compound, symmetry, case, method, remark, isotropic ²⁷Al HFCC [MHz], ²⁷Al anisotropic hyperfine constant b (A∥ = a + 2b) [MHz]
α-aluminum oxide, R-3c, "interstitial Cu atom (Cu_i), charge +2, spin 1/2, about Ci symmetry, nucleus: Al with 6 O at 1.82 to 2.07 Å, 3.7 Å from the atom with the most spin, mean of 4 alike", DD-PBE0 on HSE06 geometries, the isotropic part lacks core polarization, 1.72, 0.69